When Zn2AsI (I-42d) is calculated with Boltzmann equation in r2SCAN, the fraction of the phonon thermal conductivity carried by interband tunneling at room temperature (r2SCAN BTE) is 20.45 %, the κL anisotropy (max/min) at room temperature from the r²SCAN phonon BTE is 1.18, the κ_lat along the lowest-conductivity axis (T = 300 K, BTE, r²SCAN) is 0.82 W/m-K, the average frequency-normalised phonon linewidth at room temperature (Boltzmann transport, r2SCAN) is 5.74 % and the average lattice thermal conductivity at room temperature (r2SCAN) is 0.873 W/m-K. We ran Boltzmann equation in r2SCAN on trigonal BaZnO2 (P3_121, #152) and found that its fraction of the phonon thermal conductivity carried by interband tunneling at room temperature (r2SCAN BTE) is 9.33 %, its κL anisotropy (max/min) at room temperature from the r²SCAN phonon BTE is 1.15, its κ_lat along the lowest-conductivity axis (T = 300 K, BTE, r²SCAN) is 2.74 W/m-K, its average frequency-normalised phonon linewidth at room temperature (Boltzmann transport, r2SCAN) is 3.16 % and its average lattice thermal conductivity at room temperature (r2SCAN) is 2.9 W/m-K. When monoclinic KNdPdO3 (C2/m, #12) is calculated with Boltzmann equation in r2SCAN, the fraction of the phonon thermal conductivity carried by interband tunneling at room temperature (r2SCAN BTE) is 6.68 %, the lattice thermal conductivity anisotropy κ_max/κ_min at room temperature (r2SCAN) is 3.75, the minimum over directions of the r2SCAN lattice thermal conductivity (LTC) at room temperature is 1.53 W/m-K, the mean fractional phonon linewidth ⟨Γ/ω⟩ at room temperature from r²SCAN is 3.8 % and the lattice thermal conductivity (κxx + κyy + κzz)/3 at room temperature (r2SCAN, BTE) is 4.26 W/m-K. When rhombohedral Mn3WO6 (R-3, #148) is calculated with Boltzmann equation in r2SCAN, the fraction of the phonon thermal conductivity carried by interband tunneling at room temperature (r2SCAN BTE) is 37.11 % and the mean fractional phonon linewidth ⟨Γ/ω⟩ at room temperature from r²SCAN is 6.9 %.